{"compound": "Ca-Cu-Zn compound CaCu4Zn2", "space_group": "I4/mmm, #139", "system": "cell parameters taken from CaAg4Zn2", "method": "HSE", "electronic density of states near the Fermi level (within about 0.2 eV) [states/eV per atom]": 0.291}
{"compound": "hafnium germanide (HfGe2)", "space_group": "Fddd, #70", "method": "HSE", "electronic density of states near the Fermi level (within about 0.2 eV) [states/eV per atom]": 0.304}
{"compound": "Ni4AgSb", "space_group": "C2/m", "method": "SOGGA11", "electronic density of states near the Fermi level (within about 0.2 eV) [states/eV per atom]": 1.095}
{"compound": "YZrIr2Al", "space_group": "I-4m2", "method": "r²SCAN+SOC", "electronic density of states near the Fermi level (within about 0.2 eV) [states/eV per atom]": 0.657}
{"compound": "Nb-Ni-Ag compound NbNi2Ag", "space_group": "P4/mmm, #123", "method": "LDA", "electronic density of states near the Fermi level (within about 0.2 eV) [states/eV per atom]": 0.787, "avg. Fermi velocity vF [10⁵ m/s]": 3.692}
{"compound": "Ta-Zn-Ni compound TaZnNi", "space_group": "P63/mmc, #194", "method": "GGA-PBEsol", "electronic density of states near the Fermi level (within about 0.2 eV) [states/eV per atom]": 0.546, "VRH shear modulus G [GPa]": 56.12, "isotropic Young's modulus in the Voigt–Reuss–Hill (VRH) scheme [GPa]": 153.9, "C11 [GPa]": 280.4, "C12 [GPa]": 217.5, "C13 [GPa]": 110.6}
{"compound": "D03 Fe3Ga", "space_group": "Fm-3m, #225", "observed": "ordered moment 2.18 μB (for Fe, 298 K, site D)", "method": "r²SCAN+SOC", "electronic density of states near the Fermi level (within about 0.2 eV) [states/eV per atom]": 0.914, "maximum atom-resolved spin moment [μB]": 2.684, "highest atom-resolved orbital moment mL in absolute value [μB]": 0.074}
{"compound": "europium iridium germanide (EuIrGe2)", "space_group": "R-3m, #166", "method": "HSE", "electronic density of states near the Fermi level (within about 0.2 eV) [states/eV per atom]": 0.463, "spin polarization near the Fermi level [%]": 14.14, "maximum atom-resolved spin moment [μB]": 6.886, "isotropic Poisson ratio (VRH)": 0.323, "polycrystalline P-wave velocity [km/s]": 3.664, "transverse acoustic velocity vT in polycrystalline form [km/s]": 1.872}